Within r2SCAN+rVV10 shifted to the HSE06 gap, In2SiS3 (P-1, No. 2) is found to have a RI (long-wavelength limit) of 2.84, an ε_inf of 8.05, an index of refraction n for 589 nm light of 3.45, an optical anisotropy Δn in the long-wavelength limit of 0.309, a birefringence Δn at 589 nm of 0.737 and a threshold energy for direct absorption of 1 per micrometer of 2.10 eV. Ca3La2Pd2 (C2/m) was studied in r2SCAN, where its net magnetization equals 0.11 Bohr magnetons per atom. Within r2SCAN + SOC, intermetallic Mo4Mn (I4/m, No. 87) is found to have a magnetic anisotropy constant K of -0.94 MJ/m³ and a magneto-crystalline anisotropy energy E_MCA of -0.45 meV per magnetic atom. the strontium iron oxide Sr4Fe6O13 (Iba2, No. 45) was studied in r2SCAN+U, where its band gap pressure coefficient equals -46.3 meV/GPa, its calculated V(dE_g/dV) equals 5.70 eV, its calculated hydrostatic deformation potential of the lowest direct gap (dE/d ln V) equals 5.91 eV, its slope of ln(magnetic moment) vs. ln(volume) equals 0.07 and its bulk modulus under hydrostatic loading equals 123 GPa.